r2SCAN run on cubic Al3Sc (Pm-3m), La diffusion via vacancies, occupying the Al lattice site, associated with a missing Al atom finished: local magnetic moment on La in the transition state = 0.0 μB, defect relaxation volume in the saddle-point configuration = 27.2 Å^3, minimum La-Sc distance at the transition state = 2.87 Å, minimum La-Al distance at the transition state = 2.90 Å